Crystal  Symmetry  Theory  Volume [Å³ per atom]
SmKTe2  R-3m, #166  r2SCAN meta-GGA  37.9
ScK2SbS4  P2/m, #10  DFT (PBEsol)  23.8